Computed values

r²SCAN+rVV10 run on rhombohedral Ba₃SnS₄ (R3m) finished: atomic volume = 31 Å³/atom